{"compound": "Hg3Se7Zn4", "space_group": "I-4m2", "method": "r²SCAN", "remark": "without LO-TO splitting", "highest-frequency Γ mode without LO–TO splitting [cm⁻¹]": 224}
{"compound": "Mg2STe", "space_group": "P3m1", "method": "HSE", "remark": "without LO-TO splitting", "highest-frequency Γ mode without LO–TO splitting [cm⁻¹]": 346}
{"compound": "Ti6InSn", "space_group": "P-6m2", "method": "MACE-MPA-0 (machine-learned potential)", "remark": "without LO-TO splitting", "highest-frequency Γ mode without LO–TO splitting [cm⁻¹]": 198}
{"compound": "BaV2PdO8", "space_group": "P-3", "system": "-1% biaxial strain in the (11-20) plane", "method": "r²SCAN", "remark": "without LO-TO splitting", "highest-frequency Γ mode without LO–TO splitting [cm⁻¹]": 947}
{"compound": "Cs6OTe2", "space_group": "P-3m1", "method": "r²SCAN", "remark": "without LO-TO splitting", "highest-frequency Γ mode without LO–TO splitting [cm⁻¹]": 222}
{"compound": "YPt3P", "space_group": "P4mm", "system": "-1% biaxial strain in the (001) plane", "method": "r²SCAN", "remark": "without LO-TO splitting", "highest-frequency Γ mode without LO–TO splitting [cm⁻¹]": 449}
{"compound": "KCuS", "space_group": "P-6m2", "method": "LDA", "remark": "without LO-TO splitting", "highest-frequency Γ mode without LO–TO splitting [cm⁻¹]": 287}
{"compound": "BeCdTe4Zn2", "space_group": "Pm", "method": "HSE", "remark": "without LO-TO splitting", "highest-frequency Γ mode without LO–TO splitting [cm⁻¹]": 437}
{"compound": "titanium monosulphide", "space_group": "P63/mmc", "system": "-0.8% (10-10) biaxial strain", "method": "MACE-MPA-0 (machine-learned potential)", "remark": "without LO-TO splitting", "highest-frequency Γ mode without LO–TO splitting [cm⁻¹]": 349}
{"compound": "LuCuGe", "space_group": "P63/mmc", "system": "on the lattice of LuCuSi", "method": "HSE", "remark": "without LO-TO splitting", "highest-frequency Γ mode without LO–TO splitting [cm⁻¹]": 267}
{"compound": "CRhTi2", "space_group": "P63/mmc", "method": "GGA-PBEsol", "remark": "without LO-TO splitting", "highest-frequency Γ mode without LO–TO splitting [cm⁻¹]": 631}
{"compound": "CoMg4", "space_group": "I4/m", "method": "EAM (force field)", "remark": "without LO-TO splitting", "highest-frequency Γ mode without LO–TO splitting [cm⁻¹]": 279}